Simulation summary

DFT (r2SCAN) run on In1 Ir2 Zn2 in I4/mmm finished: formation energy = -0.2 eV/atom
hybrid DFT (HSE06) run on Li2 Se3 Sn1 in Cc finished: calculated least direct gap = 2.36 eV